At the LAK level, KTaP2 (I-42d, tetragonal) shows an E_form of -0.48 eV atom⁻¹.
At the r²SCAN+rVV10 level, MoP2 (Cmc2_1, orthorhombic) (+2% biaxial strain in the (100) plane) shows a near-Fermi-level density of states (DOS, window half-width ≈ 0.2 eV) of 0.150 states/eV per atom, a strain energy per atom of 14.46 meV per atom and an average in-plane stress (tensile positive) of 7.706 GPa.
At the HISS level, CoPdNi2 (R3m) (+1.2% biaxial strain in the (0001) plane) (remark: doubtful: the cell isn't fully relaxed) shows a near-Fermi-level density of states (DOS, window half-width ≈ 0.2 eV) of 0.305 states/eV per atom, an electron spin polarization in an energy window around EF of -26.76 %, a maximum spin magnetic moment on a single atom of 1.960 μB, a strain energy per atom of -11.62 meV per atom and an average in-plane stress (tensile positive) of -4.449 GPa.
At the HSE06 level, NiIr7 (Fm-3m, cubic) shows a near-Fermi-level density of states (DOS, window half-width ≈ 0.2 eV) of 0.646 states/eV per atom, an electron spin polarization in an energy window around EF of -4.98 % and a maximum spin magnetic moment on a single atom of 1.310 μB.
At the PBEsol level, In5GaAs2Sb4 (Cm, monoclinic) shows a volume of 31.3 Å³/atom.
According to PBEsol, CoAl2Si (P6_3/mmc, hexagonal) has a wavenumber of the lowest-lying optical phonon at the Brillouin zone centre (negative if imaginary) of -133.8 cm⁻¹.
At the SCAN+rVV10 level, Ba2SrWO6 (Fm-3m, cubic) shows an E_form of -3.05 eV atom⁻¹.
According to PET-OMat-S (machine-learned potential), Lu2N (I4_1/amd, tetragonal) has a bulk modulus B0 of 90 GPa.